rev-vdW-DF2 gives an ordered monolayer of the phosphonic acid C6H7O3P (R-PO(OH)2 → RPO3* + H2, R = phenyl) on bare Ru(0001) (4.54 molecules per nm², 2 per cell) (remark: this kind of calculation missed its lab check; such changes were mostly too negative) a work-function modification Δϕ due to the coating of -1.37 eV.

optB88-vdW on rev-vdW-DF2 geometries gives an ordered monolayer of the thiol C11H24OS (R-SH → RS* + H*, R = 11-hydroxyundecyl, H* on a surface anion) on clean (0001) facet of α-phase Al2O3 (surface density 5.11 molecules per nm², 1 in each cell) (remark: this kind of calculation missed its lab check; such changes were mostly too negative) a coating-induced vacuum level shift without band bending of 0.92 eV.

rev-vdW-DF2 predicts that an ordered monolayer of the thiol C12H26S (R-SH → RS* + H*, R = dodecyl, H* on a surface anion) on adsorbate-free anatase TiO2(101) (surface density 5.17 molecules per nm², 2 in each cell) (remark: this kind of calculation missed its lab check; such changes were mostly too negative; protons moved, so the layer isn't quite the equation's product) has a coating-induced vacuum level shift without band bending of -1.29 eV.

rev-vdW-DF2 gives an ordered monolayer of the phosphonic acid C2H7O3P (R-PO(OH)2 → RPO3H* + ½ H2, R = ethyl) on bare Cu(111) (4.55 molecules per nm², 1 per cell) (remark: this kind of calculation missed its lab check; such changes were mostly too negative) a work-function modification Δϕ due to the coating of -1.13 eV.

BEEF-vdW on rev-vdW-DF2 geometries predicts that an ordered monolayer of the thiol C6H5F9S (R-SH → RS* + H*, R = 1H,1H,2H,2H-perfluorohexyl, H* on a surface anion) on bare monoclinic WO3(001) substrate (surface density 3.69 molecules per nm², 2 in each cell) (remark: this kind of calculation missed its lab check; such changes were mostly too negative; protons moved, so the layer isn't quite the equation's product) has a coating-induced vacuum level shift without band bending of -0.53 eV.

BEEF-vdW on rev-vdW-DF2 geometries gives an ordered monolayer of the thiol C8H18S (R-SH → RS* + ½ H2, R = octyl) on bare (111)-oriented iridium surface (surface density 5.24 molecules per nm², 1 in each cell) (remark: this kind of calculation missed its lab check; such changes were mostly too negative) a work-function modification Δϕ due to the coating of -2.19 eV.

rev-vdW-DF2 predicts that an ordered monolayer of the phosphonic acid C8H19O3P (R-PO(OH)2 → RPO3* + H2, R = octyl) on unmodified TiN (100) surface (surface density 3.2 molecules per nm², 2 in each cell) (remark: this kind of calculation missed its lab check; such changes were mostly too negative) has a work-function modification Δϕ due to the coating of 0.73 eV.

optB88-vdW on rev-vdW-DF2 geometries gives an ordered monolayer of the thiol C12H23F3S (R-SH → RS* + H*, R = 12,12,12-trifluorododecyl, H* on a surface anion) on bare Cu2O(111) (3.23 molecules per nm², 1 per cell) (remark: this kind of calculation missed its lab check; such changes were mostly too negative; a non-stoichiometric surface may be more stable; includes a rearrangement of the surface) a coating-induced vacuum level shift without band bending of -0.53 eV.

r2SCAN+rVV10 on rev-vdW-DF2 geometries gives an ordered monolayer of the phosphonic acid C12H24F3O3P (R-PO(OH)2 → RPO3H* + ½ H2, R = 12,12,12-trifluorododecyl) on bare (110)-oriented tungsten surface (surface density 4.72 molecules per nm², 1 in each cell) (remark: this kind of calculation missed its lab check; such changes were mostly too negative) a work-function modification Δϕ due to the coating of -1.75 eV.

rev-vdW-DF2 predicts that an ordered monolayer of the thiol C11H24S (R-SH → RS* + ½ H2, R = undecyl) on bare (0001)-oriented cobalt surface (surface density 3.81 molecules per nm², 1 in each cell) (remark: this kind of calculation missed its lab check; such changes were mostly too negative) has a work-function modification Δϕ due to the coating of -1.75 eV.

r2SCAN+rVV10 on rev-vdW-DF2 geometries gives an ordered monolayer of the phosphonic acid C11H23O3P (R-PO(OH)2 → RPO3H* + H*, R = undec-10-enyl, H* on a surface anion) on bare monoclinic HfO2(-111) substrate (surface density 4.58 molecules per nm², 2 in each cell) (remark: this kind of calculation missed its lab check; such changes were mostly too negative; a proton has passed between the heads, so the equation gives their average form) a coating-induced vacuum level shift without band bending of -0.97 eV.

rev-vdW-DF2 gives an ordered monolayer of the carboxylic acid C9H18O2 (R-COOH → RCOO* + ½ H2, R = octyl) on bare (110)-oriented tantalum surface (surface density 4.35 molecules per nm², 1 in each cell) (remark: this kind of calculation missed its lab check; such changes were mostly too negative; a carboxylate has bent over, and binds through its carbon too) a work-function modification Δϕ due to the coating of -1.61 eV.

r2SCAN+rVV10 on rev-vdW-DF2 geometries gives an ordered monolayer of the phosphonic acid C4H11O3P (R-PO(OH)2 → RPO3H* + H*, R = butyl, H* on a surface anion) on bare monoclinic ZrO2(-111) (2.25 molecules per nm², 1 per cell) (remark: this kind of calculation missed its lab check; such changes were mostly too negative; protons moved, so the layer isn't quite the equation's product) a coating-induced vacuum level shift without band bending of -0.98 eV.

BEEF-vdW on rev-vdW-DF2 geometries predicts that an ordered monolayer of the thiol C12H23F3S (R-SH → RS* + ½ H2, R = 12,12,12-trifluorododecyl) on bare (110)-oriented molybdenum surface (surface density 4.09 molecules per nm², 2 in each cell) (remark: this kind of calculation missed its lab check; such changes were mostly too negative) has a work-function modification Δϕ due to the coating of -0.46 eV.

r2SCAN+rVV10 on rev-vdW-DF2 geometries gives an ordered monolayer of the phosphonic acid C12H27O3P (R-PO(OH)2 → RPO3H* + H*, R = dodecyl, H* on a surface anion) on bare wurtzite ZnO(10-10) (surface density 3.98 molecules per nm², 2 in each cell) (remark: this kind of calculation missed its lab check; such changes were mostly too negative; a proton has passed between the heads, so the equation gives their average form) a coating-induced vacuum level shift without band bending of 0.00 eV.